HSE06 ΔSCF on r²SCAN+rVV10 geometries gives an O atom (bonded to Ru) of intact adsorbed RuO4 on pristine In0.5Ga0.5As(110) (coverage 0.69 per nm²) (remark: its lab check passed, but had no case like this; the alloy is an ordered stand-in; a bond of the surface opens; less sure, as electrons probably drifted into a level that the hole pulls down) an O 1s core-level binding energy (CLBE, from the surface's pre-adsorption vacuum level, aligned to one measured peak) of 536.04 eV.
r²SCAN ΔSCF on r²SCAN+rVV10 geometries gives a surface O atom (bonded to Si, and to Ga of the adsorbate; 0.3 Å below the adsorbate-free surface's top heavy atom) beside the adsorbed product of the step O-GaEt2* → O-GaHEt* + CH2=CH2 (earlier: GaEt3 binds at O-H and loses Et as C2H6) on α-cristobalite SiO2(101) slab with single (Q3) silanols at a coverage of 4.9 nm⁻² (coverage 0.61 per nm²) (remark: its lab check passed, but had no case like this; the product may have lower forms) an O 1s core-level binding energy (CLBE, from the surface's pre-adsorption vacuum level, aligned to one measured peak) of 536.39 eV, an EB(O 1s) − EB(substrate O 1s) of -1.58 eV, an initial-state O 1s chemical shift referenced to the substrate signal of -1.17 eV and a final-state contribution to the O 1s core-level shift relative to the substrate peak of -0.41 eV.
HSE06 ΔSCF on r²SCAN+rVV10 geometries gives an O atom (in C3H7O; bonded to C, and to Zr of the surface) of reacted Ti(OiPr)4 (split into C9H21O3Ti (on O and Zr) and C3H7O (on Zr)) on bare m-ZrO2(-111) surface (coverage 0.56 per nm²) (remark: its lab check passed, but had no case like this; other products may be lower) an O 1s core-level binding energy (CLBE, from the surface's pre-adsorption vacuum level, aligned to one measured peak) of 535.17 eV and an EB(O 1s) − EB(substrate O 1s) of -0.01 eV.
PBEsol ΔSCF on r²SCAN+rVV10 geometries gives a surface O atom (bonded to 5 La; 3.3 Å below the adsorbate-free surface's top heavy atom) beside reacted Cl2 (split into 2 × Cl (on La)) on hydroxylated hexagonal La2O3(0001), with 10.0 OH per nm² (coverage 0.83 per nm²) (remark: its lab check passed, but had no case like this; one of several forms of this termination; the surface is metastable, as it has a lower form; other products may be lower; a little less sure, as it converged slowly) an O 1s core-level binding energy (CLBE, from the surface's pre-adsorption vacuum level, aligned to one measured peak) of 532.03 eV.